Calculated properties

crystal  case  theory  result
INT1 for aqueous H₂O₂-mediated Zr–O cleavage in Zr(OH)F₂–OZr(OH)₃ (ZrO₂ cluster model), with the O–O bond of H₂O₂ unbroken  3 further explicit waters, etchant at 1 mol/L, a path on which the metal first binds the new group; at this point: with the bond whole and a new group other than water on the metal  ωB97M-V/SMD//B3LYP-D4  Wiberg index of the scissile Zr–O bond to the leaving group 0.99; intrinsic atomic orbital (IAO) charge on the Zr center 1.79 e; IAO partial charge of the leaving oxygen atom -0.80 e
TS1 for Zr–O bond cleavage in Zr(OH)₃-OZr(OH)₃ (ZrO₂ cluster model) by aqueous HF₂⁻  no further explicit waters, etchant at 1 mol/L, a path on which the metal first binds the new group; at this point: Zr-F forms and H transfer  ωB97M-V/SMD//B3LYP-D4  Wiberg index of the scissile Zr–O bond to the leaving group 0.91; intrinsic atomic orbital (IAO) charge on the Zr center 1.79 e; IAO partial charge of the leaving oxygen atom -0.85 e; Zr-F Wiberg bond order (forming bond) 0.05
INT1 for aqueous H₂O₂-mediated Zr–O cleavage in Zr(OH)₂F–OZr(OH)₃ (ZrO₂ cluster model), with the O–O bond of H₂O₂ unbroken  3 further explicit waters, etchant at 1 mol/L, a path on which the metal first binds the new group; at this point: with the bond whole and a new group other than water on the metal  ωB97M-V/SMD//B3LYP-D4  Wiberg index of the scissile Zr–O bond to the leaving group 0.97